Calculated properties

| Compound | Symmetry | Case | Method | Remark | Result | experiment |
|---|---|---|---|---|---|---|
| SrBi$_{2}$TiO$_{6}$ | R3 | under an applied pressure of 6 GPa | HSE06 | - | electron band mass 0.87 mₑ | - |
| TaNb$_{2}$WTe$_{8}$ | Imm2 | - | optB88-vdW | doubtful: it includes the strain energy of another functional's geometry | formation energy -0.26 eV per atom | - |
| Mg$_{2}$AgAl | P6$_{3}$/mmc | - | MS-PBEl | - | volume per atom 19.5 Å³/atom | - |
| In4CuO7 | C2/m | on the lattice of Y4CuO7 | r2SCAN+rVV10 | - | DOS within ~0.4 eV of E$_{F}$ 0.072 states/eV per atom | - |
| C$_{6}$H$_{9}$N$_{3}$S$_{2}$ | P2$_{1}$ | under an applied pressure of 0.5 GPa | GW (G0W0@r2SCAN) | - | computed E$_{gap}$ 3.75 eV | - |
| ordered Zn$_{0.5}$Cd$_{0.5}$P$_{4}$ | P$\bar{1}$ | - | PBEsol | - | volumetric mass density 3.734 g/cc; mean nearest-neighbour (NN) spacing 2.254 Å; lattice parameter a 5.053 Å; unit cell dimension b 5.087 Å; c-axis lattice parameter 7.473 Å; average distance from the P site to its first coordination shell 2.313 Å | - |
| Mg$_{2}$AlSi$_{2}$ | Immm | ε = +1.6% along [010], all other strain components zero | HSE06 | - | DOS within ~0.2 eV of E$_{F}$ 0.297 states/eV per atom; strain energy 2.424 meV/atom; uniaxial stress (+ tensile, − compressive) 2.598 GPa | - |
| Cr$_{2}$TiNbN$_{4}$ | P2/m | moments aligned ↑↑↓ | HSE06 | - | magnetic moment 0.19 μB per atom | - |
| Ru$_{4}$Ga | I4/m | - | r²SCAN | - | DOS within ~0.2 eV of E$_{F}$ 1.141 states/eV per atom | - |
| Pd$_{2}$Si | P$\bar{6}$2m | uniaxial [11$\bar{2}$0] strain of -1.5% | SevenNet-0 (machine-learned potential) | - | strain energy 0.655 meV/atom; uniaxial stress (+ tensile, − compressive) -0.998 GPa | - |
| B13P2 | R-3m | - | PBEsol | - | formation energy 0.09 eV per atom | formation enthalpy -167 kJ/mol (298 K) |
| CrV2WN4 | P-6m2 | -1.5% uniaxial strain along [0001] | r²SCAN | - | computed E$_{gap}$ 0.00 eV | - |